DFT results

1. methylated amorphous SiO2 (a model of SiOCH), with 2.8 Si-CH3 and 1.4 OH per nm², reaction Mo(PhEt)2 → Mo(PhEt)* + PhEt (Mo(PhEt)2 = bis(ethylbenzene)molybdenum), 1.45 nm² cell: optB88-vdW//r²SCAN+rVV10 (remark: not checked against measurements; one patch of a glass that a learned potential made; the slab may have a lower form) reaction energy from the separated reactants to the adsorbed products 1.21 eV, energy of the separated products relative to the separated reactants 2.04 eV, desorption energy of the gaseous by-product 0.83 eV
2. clean W(110) surface, reaction MoCp2H2 → MoH(C5H5)2* + H* (MoCp2H2 = bis(cyclopentadienyl)dihydridomolybdenum) at a full inhibitor layer of aniline (bound by aniline → C6H6N* + ½ H2; 2.0 per nm²), 1.48 nm² cell: r²SCAN+rVV10 (remark: not checked against measurements; a spectator ligand has slipped on or left its metal) reaction energy from the separated reactants to the adsorbed products -1.53 eV
3. MoO(C2H5)Cl3* → MoOCl3* + C2H5* on Mo(110): RPBE//rev-vdW-DF2 (remark: this method puts whole depositions too far uphill) ΔE of reaction with adsorbates at infinite separation -0.87 eV
4. decomposition of chemisorbed or physisorbed C2H5 to surface-bound CH3CH and H on Co/Si-terminated CoSi2(110): rev-vdW-DF2 (remark: not checked against measurements) ΔE of reaction with adsorbates at infinite separation -0.07 eV
5. reaction Al(Me-amd)(CH3)2* → Al(Me-amd)(CH3)* + CH3* on Cu(111), Me-amd: N,N'-dimethylacetamidinate: optB88-vdW//rev-vdW-DF2 (remark: this method puts whole depositions too far uphill) ΔE of reaction with adsorbates at infinite separation -0.01 eV
6. surface reaction CH3C(O)2CHC(CH)O* + O* ⟶ CH3C(O)2CHC(C)O* + OH* on the Ru(10-11) slab: r²SCAN+rVV10//rev-vdW-DF2 (remark: not checked against measurements) ΔE of reaction with adsorbates at infinite separation -0.04 eV
7. surface reaction IrCl(CO)3* → Ir(CO)3* + Cl* on the Si-terminated IrSi(011) surface (axes b < a < c): rev-vdW-DF2 (remark: this method puts whole depositions too far uphill) ΔE of reaction with adsorbates at infinite separation -0.90 eV
8. TiN(111), with a full layer of O in the places of the next N, and H on one O in three, carrying the product of Mo(CO)6 → Mo(CO)5* + CO, reaction Mo(CO)5* + H2 → MoH(CO)5* + H* (with that H on an atom that held the fragment), 0.93 nm² cell: r²SCAN+rVV10 (remark: not checked against measurements; other bonds change too; the precursor's own reaction is doubtful) reaction energy from the separated reactants to the adsorbed products 0.55 eV
9. amorphous Si3N4 with 4.3 NH2 and 4.3 NH per nm², reaction [C5H7O2]* + Mo(PhEt)2 → [C5H7O2]Mo(PhEt)* + PhEt (Mo(PhEt)2 = bis(ethylbenzene)molybdenum) at a full inhibitor layer of acetylacetone (enol) (bound by Hacac + NH2* → C5H7O2* + NH3; 3.4 per nm²), 1.16 nm² cell: HSE06-D3(BJ)//r²SCAN+rVV10 (remark: not checked against measurements; its edge-sharing tetrahedra may be unusually reactive; one patch of a glass that a learned potential made; the slab has a lower form) energy of the separated products relative to the separated reactants 1.48 eV
10. the reaction CHCCHCHC* → CCHCHC* + CH* on Mo/Si-terminated tetragonal MoSi2(110): rev-vdW-DF2 (remark: not checked against measurements) ΔE of reaction with adsorbates at infinite separation -0.64 eV
11. the reaction ScCl2* → ScCl* + Cl* on Al/Sc-terminated Al3Sc(111): RPBE//rev-vdW-DF2 (remark: this method puts whole depositions too far uphill) ΔE of reaction with adsorbates at infinite separation 0.91 eV
12. CH2C* → CH2* + C* on the Si-terminated C49-TiSi2(021) surface (a < c < b): RPBE//rev-vdW-DF2 (remark: not checked against measurements) ΔE of reaction with adsorbates at infinite separation -0.18 eV
13. Si(110) surface with its remaining dangling bonds terminated by H, reaction GeH3* + H* → GeH2* + H2(g) (elimination from an adsorbed fragment; the group's H leaves with the other site's H) at two bonded surface atoms (Si-GeH3 and Si-H), 1.25 nm² cell: r²SCAN+rVV10 (remark: not checked against measurements; the path's product lies well above the lowest) reaction energy ΔE_r to the isolated products 2.37 eV, energy change of reaction up to the adsorbed products 2.28 eV, desorption energy of the gaseous product 0.09 eV
14. conversion of the ring species cyclo[C(CH2)CHCHCHCH]* to cyclo[C(CH)CHCHCHCH]* with release of H* onto Rh(211): RPBE//rev-vdW-DF2 (remark: not checked against measurements) ΔE of reaction with adsorbates at infinite separation 0.47 eV
15. clean amorphous HfO2 surface, etch step (*Br)2(*O)2HfBr2 → the surface without it + HfBr4(g) (HfBr4 leaving; once the site has reacted with 4 HBr), 1.19 nm² cell: HSE06-D3(BJ)//r²SCAN+rVV10 (remark: not checked against measurements; one patch of a glass that a learned potential made; other bonds change too) overall reaction energy to the desorbed products 2.72 eV, product desorption energy 2.23 eV
16. a-Al2O3 (7.2 OH/nm²), reaction MoCl5 → MoCl4* + Cl* at a full inhibitor layer of methanesulfonic acid (bound by MeSO3H + OH* → CH3SO3* + H2O; 3.6 per nm²), 1.11 nm² cell: r²SCAN+rVV10 (remark: not checked against measurements; a surface atom is drawn up, over an unknown barrier; one patch of a glass that a learned potential made; the slab has a lower form) reaction energy from the separated reactants to the adsorbed products -0.14 eV
17. amorphous As2Se3, reaction As-Se + H2O → As-OH + H-Se of one molecule with one As-Se bond, at one 2.4 Å bond picked as typical, with the attacked As bonded to 3 Se, and the leaving Se to 1 Se and 1 As at an angle of 97° to the bond: PBE0-D3(BJ) on r²SCAN+rVV10 geometries (remark: the same calculation in r2SCAN+rVV10 missed its lab check on reaction energies; a learned potential made the glass) energy of the product minus that of the free molecule plus the empty glass 0.60 eV
18. dissociation of adsorbed SiCl2I into SiClI* and Cl* on Si-terminated Mo3Si(110): RPBE//rev-vdW-DF2 (remark: not checked against measurements) ΔE of reaction with adsorbates at infinite separation 0.10 eV